Computed values

SnCdPt2 (space group #187), (11-20) facet, 6.2 Å film; DFT-PBE; work function: 4.5 eV